Calculated properties

- Nd4CdS5F4 (P4/nmm): DFT-r2SCAN density 5.82 g/cm³, energy above competing phases 95 meV/atom
- V2Mo5S13 (R3): DFT (LDA) largest atomic moment 1.52 μB, magnetisation 0.00 T, size of the spin polarisation at Fermi level 0.0 %, lead of parallel spins over the best other order -4 meV per magnetic atom
- PrNiH3 (Cmcm): DFT-r2SCAN density 6.31 g/cm³, energy above competing phases 38 meV/atom, states at Fermi level 0.15 per eV per atom
- ErPt2Si2 (I4/mmm): DFT-r2SCAN formation energy -1.1 eV per atom